Calculated properties

r²SCAN+U predicts that Cs2NaCoO4 (P21/m) has a nearest-neighbour Co–O distance of 1.68 Å, a nearest-neighbour Na–O distance of 2.30 Å and a nearest-neighbour Cs–O distance of 3.03 Å. r2SCAN gives Au7Bi2 (R-3m) a cell volume per atom of 21.2 Å³/atom. r2SCAN predicts that BaYAu2Ge2 (P-3m1) has a mean atoms-in-molecules (AIM) basin volume for Ba of 28.0 Å³, a mean atoms-in-molecules (AIM) basin volume for Y of 15.0 Å³, a mean atoms-in-molecules (AIM) basin volume for Au of 27.5 Å³ and a mean atoms-in-molecules (AIM) basin volume for Ge of 24.0 Å³. r²SCAN+rVV10 gives C12H12CrO6 (R3) a m_e* (DOS) of 14 m_e, an effective conduction band density of states (300 K) of 1.4e+21 cm^-3, an energy separation to the next conduction band of 0.00 eV, a m*_DOS,h of 32 m_e, an effective density of states in the valence band at 300 K of 4.5e+21 cm^-3 and a valence-band separation E_v1 − E_v2 of 0.00 eV.